W on Ga's site with added H near the interface of amorphous SiO2 on β-Ga2O3(-201), 2.6 Å into the β-Ga2O3 from interface 1 by HSE06 (remark: one site in one model; not checked against measurements) → ε(+4/+3) above the β-Ga2O3 valence band maximum 1.43 eV, ε(+3/+2) above the β-Ga2O3 valence band maximum 2.62 eV